First-principles data

hexagonal Ca3BPO3 [P63/mmc] by DFT (LDA) -> calculated widest band gap in the vicinity of the Fermi level 2.347 eV, calculated gap between the highest occupied and lowest unoccupied levels 2.347 eV
orthorhombic LaSeCl [Pnma] by DFT (r2SCAN) -> calculated min. direct gap 1.709 eV
tetragonal Mg2Si [P4/nmm], (100) surface, 6.2 Å film by DFT-PBEsol (remark: doubtful) -> DOS near E_F (about ±0.2 eV) 0.614 states/eV per atom
tetragonal YGe [I41/amd] by DFT (LDA) -> DOS near E_F (about ±0.2 eV) 0.709 states/eV per atom
rhombohedral VSe2H [R3m], atomically thin sheet, 1 layer by DFT (LDA) -> electron affinity (EA) 4.6 eV
cubic TaCo4Cu [F-43m], neutral Cu(Co), 24-atom cell by optB86b-vdW -> DOS near E_F (about ±0.4 eV) 1.229 states/eV per atom, degree of spin polarisation around E_F -39.01 %, net spin magnetisation per cell 9.183 Bohr magnetons, highest spin moment of any atom 0.751 Bohr magnetons
orthorhombic Mg2Cd2SeTe3 [Amm2] by r2SCAN0 -> calculated bandgap energy 3.0 eV
trigonal TaNbW2Co8 [P3m1] by DFT-PBEsol -> DOS near E_F (about ±0.4 eV) 1.473 states/eV per atom